First-principles data

[DFT-PBEsol] (110)-oriented orthorhombic NiPd2Co surface [Pmm2], 8.5 Å film: mean distance to the nearest neighbour = 2.467 Å, distance between the film's outermost nuclei = 6.509 Å, shortest distance between two atoms = 2.427 Å